Calculated properties

We ran HISS on the Hf(Ta) defect (next to 2 Nb, 2 Ta and 4 W) in W₅NbTa₂ (P2/m) (doped with 12.5% hafnium) and found that its average DOS within approximately ±0.4 eV of the Fermi level is 0.529 states/eV per atom. When Ga₂AuPtLa (Cmme) is calculated with GGA-PBEsol, the average DOS within approximately ±0.4 eV of the Fermi level is 0.593 states/eV per atom. When VTa₅CN₅ (P3m1) is calculated with GGA-PBEsol, the average DOS within approximately ±0.4 eV of the Fermi level is 0.298 states/eV per atom. When the P(Se) defect in PtLa₄SeS₂ (P2/m) (1 of 4 replaced) is calculated with HSE, the average DOS within approximately ±0.4 eV of the Fermi level is 0.505 states/eV per atom. When TiZr₃O₈ (Cm) is calculated with r²SCAN, the enthalpy of mixing ΔH_mix from the C2/m end members TiO₂ and ZrO₂ is 10.82 meV atom⁻¹. When SnFe₂Sr₂BaO₉ (P3̄m1) is calculated with r²SCAN (remark: doubtful: the cell and its end members may not have kept one structure), the enthalpy of mixing ΔH_mix from the P3̄m1 end members Sr₃Fe₂SnO₉ and Ba₃Fe₂SnO₉ is 6.721 meV atom⁻¹. We ran PET-OMat-S (machine-learned potential) on the Te(Se) defect (site 3 of 5) in Hg₂Cd₃Se₅ (Cm) (1 of 15 replaced) and found that its substitution energy is 0.31 eV. We ran r²SCAN on the neutral V(As) defect (3-fold site) in Al₂MgBa₂As₄ (C2/m) (supercell size: 36 atoms) and found that its average outward movement of the atoms coordinating the defect site is -0.169 Å and its largest atomic shift in the host crystal is 0.334 Å. As measured, undoped Si3N4 (amorphous) has a band gap of 5.0 eV (298 K). When the Rh(Si) defect in beta-Si₃N₄ (1 of 18 replaced) is calculated with HISS (remark: doubtful), the calculated largest energy gap near the Fermi level is 2.400 eV. We ran HSE on a neutral Ag vacancy in Ba2SrAg2 (P4/mbm) (30-atom cell, from the pure elements) (remark: doubtful: it includes the strain energy of another functional's geometry) and found that its defect formation enthalpy ΔHf is 0.73 eV. When USeTe (Pnma) is calculated with GGA-PBEsol, the average DOS within approximately ±0.4 eV of the Fermi level is 2.081 states/eV per atom, the near-EF spin polarization is 92.36 % and the largest on-site spin moment is 1.919 μ_B. When the (110) facet of TlBeCl₃ (C2/m) (d_slab = 13.5 Å) is calculated with HSE, the mean NN distance is 2.235 Å, the film thickness (nucleus to nucleus) is 12.30 Å and the separation of the closest pair of atoms is 1.945 Å.